Simulation summary

- calcium iron sulfide (CaFe2S4) (I41/amd), at 9 GPa: PET-OMat-S (machine-learned potential) volume 15.7 Å^3/atom
- TiNbCo4Al2 intermetallic (R-3m): DFT (PBE) density 6.956 g/cc, nearest-neighbor distance averaged over all atoms 2.536 Å, lattice parameter a 4.172 Å, unit-cell edge length c 20.45 Å, ⟨d_NN⟩ (Co site, 8-fold coordination) 2.555 Å
- MgAl7 intermetallic (R-3m): PBE+D3 calculated energy gap 0.00 eV
- tungsten molybdenum selenide (WMo3Se8) (P-6m2): LAK calculated energy gap 1.02 eV
- cadmium iodide (CdI2), sheet: hybrid DFT (HSE06) calculated energy gap 3.49 eV
- GeSi7C8 (Pm): HSE06@PBE calculated minimum direct band gap 3.003 eV
- MoSeTe, sheet: DFT (PBE) lattice parameter a 3.438 Å, cell length b 5.938 Å, nearest-neighbor distance averaged over all atoms 2.606 Å, thickness t measured between outermost atomic centres 3.665 Å, minimum first-shell distance around Mo 2.542 Å, maximum distance from Mo to its first-shell neighbors 2.733 Å
- TlScTi2S6 (Pmm2): DFT (PBEsol) density 4.225 g/cc, nearest-neighbor distance averaged over all atoms 2.402 Å, lattice parameter a 3.814 Å, cell length b 9.191 Å, unit-cell edge length c 6.026 Å, ⟨d_NN⟩ (Sc site, 4-fold coordination) 2.680 Å